Crystal & Symmetry & System & Theory & Bulk modulus [GPa] \\
\hline
NaBa$_{2}$Fe$_{2}$N$_{3}$ & C2/c, No. 15 & - & MACE-MPA-0 (machine-learned potential) & 51 \\
Ta$_{2}$CoNiSi$_{2}$ & R$\bar{3}$m, No. 166 & - & PBEsol & 190 \\
Rb3NbO8 & I-42m & - & MACE-MPA-0 (machine-learned potential) & 40 \\
InAlO$_{3}$ & R3c, No. 161 & lattice parameters set to BiAlO$_{3}$ values & r2SCAN & 127 \\
La6LuSe8 & Fm-3m & - & r2SCAN & 63 \\
ScAgLiAl & F-43m & - & MACE-MPA-0 (machine-learned potential) & 70 \\
Ta$_{2}$NbIr$_{3}$Ga$_{3}$ & Ama2, No. 40 & - & PET-OMat-S (machine-learned potential) & 204 \\
SrCaZr$_{3}$O$_{8}$ & Cm, No. 8 & - & MACE-MPA-0 (machine-learned potential) & 104 \\